Calculated properties

Neutral V(Bi) in orthorhombic Cs₄Ag₂PBi (Amm2, orthorhombic) (supercell size: 32 atoms, reference: pure elements) was studied in SevenNet-l3i5 (machine-learned potential), where its formation enthalpy equals 1.6 eV.